{"compound": "h-boron nitride", "system": "phosphorus at an interstitial site (P_i)", "method": "r2SCAN+rVV10", "d_min(P–B), q = -3 [Å]": 1.95}